crystal, space group, system, functional, result, expt.
GdInN2, R-3m, -, PET-OMat-S (machine-learned potential), minimum optical phonon frequency ω_min at the Γ point (imaginary modes negative) 88.19 1/cm, -
rutile SnO2, P42/mnm, "(001) surface, 8.0 Å film", HSE06@PBE, calculated energy gap 2.15 eV, bulk SnO2 (P42/mnm): band gap 3.6 eV (bulk)
trigonal PtAsF, P3m1, "2D slab, 1 layer", rev-vdW-DF2, formation energy per atom -0.69 eV/atom, -
orthorhombic AlCuAg, Imm2, "cadmium atom occupying an aluminum lattice site (Cd_{Al}), 11.1% Cd", DFT-PBEsol, D(E) averaged from about 0.4 eV below to about 0.4 eV above EF 0.235 states/eV per atom, -
orthorhombic PdSeS, Pca21, "(100) surface, 5.8 Å film", DFT-PBE, mean nearest-neighbor separation 2.285 Å; distance between the top and bottom atomic planes of the slab 4.202 Å; minimum distance between any two atoms 2.279 Å, -
MgCuAl2, -, "(001) film, about 14 Å thick, with Cd for the outermost Al", DFT (LDA), D(E) averaged from about 0.2 eV below to about 0.2 eV above EF 0.387 states/eV per atom, -
trigonal ZnCdMg2O4, P3m1, -, MACE-MPA-0+D3(BJ) (machine-learned potential), bulk modulus B0 114 GPa, -
cubic PdTiSi, F-43m, "(110) surface, 4.1 Å film", PET-OMat-S (machine-learned potential), E_surf 1.74 J m-2, -